Computed values

Compound, Space group, System, Functional, Remark, Result
monoclinic hafnium zirconate, #7, "Cu_{Hf} center, polar orthorhombic phase, Hf and Zr in alternate (001) planes, charge -1, spin 1, about C1 symmetry, nucleus: Cu with 5 O at 1.93 to 2.09 Å, part of the defect and with the most spin", PBEsol on HSE06 geometries, -, net spin on the atom (in its Voronoi cell) 0.872 electrons
As dangling bond (backed by two Ga and one As) near the interface of Al2O3 on As-terminated GaAs(001), -, "1.6 Å into the GaAs from interface 2, the lower As-terminated (001) face of GaAs against Al2O3, total charge 0, reaction: As-H → bare As + H in a nearby bond", r2SCAN, one path at one site in one model; a route with other bond changes is lower; the bonds that change differ from those named; not checked against measurements, forward barrier 1.19 eV; reverse barrier 1.61 eV
"stepped 4H-SiC(0001) surface with bilayer steps, H-terminated except at the reaction site", -, "reaction C3H8(g) → CH(CH3)2* + H* (dissociative adsorption; CH(CH3)2 goes to the Si atom and H to the C atom) at an atom of a step's edge and the lower terrace's nearest (bare C and bare Si), 2.62 nm² cell", r²SCAN+rVV10, not checked against measurements, adsorption energy before reaction (negative if bound) -0.31 eV; reaction energy (from the separated reactants to the product) -2.27 eV
clean C54-TiSi2(001), -, "C atom (bonded to O and 2 C, and to Si of the surface) of intact adsorbed acetone, coverage 0.64 per nm²", r²SCAN ΔSCF on r²SCAN+rVV10 geometries, "not checked against measurements; the thin slab distorts; the surface is metastable, as it has a lower form", "core-level C 1s binding-energy shift (relative to C bonded to O and 2 C in gaseous acetone, after adding the adsorbate-free surface's work function) -4.22 eV; initial-state part of the C 1s shift (relative to C bonded to O and 2 C in gaseous acetone, after adding the adsorbate-free surface's work function) -0.64 eV; final-state (screening) part of the C 1s shift (relative to C bonded to O and 2 C in gaseous acetone, after adding the adsorbate-free surface's work function) -3.58 eV"